| formula | symmetry | theory | enthalpy of formation [eV per atom] |
|---|---|---|---|
| monoclinic lead zirconium oxide (PbZrO4) | P2/c | r2SCAN meta-GGA | -2.32 |
| monoclinic K-In-Bi compound K3In4Bi4 | C2/m | r²SCAN+rVV10 | -0.32 |